First-principles data

Si₆Tc₇U₄ (space group Im3̄m)
functional: r²SCAN
magnetic moment at the U site: 0.95 Bohr magnetons

NVY₂Zn (space group P4/mmm)
functional: r²SCAN
magnetic moment at the V site: 1.50 Bohr magnetons
magnetic moment at the Zn site: -0.10 Bohr magnetons
magnetic moment at the N site: -0.14 Bohr magnetons

Ni2Rh3Ir2 (space group P-1)
functional: r²SCAN
magnetic moment at the Ni site: 0.60 Bohr magnetons
magnetic moment at the Ir site: 0.13 Bohr magnetons

CrO₄Ru (space group Cmmm)
functional: r2SCAN+U
magnetic moment at the Cr site: 2.11 Bohr magnetons
magnetic moment at the Ru site: -1.24 Bohr magnetons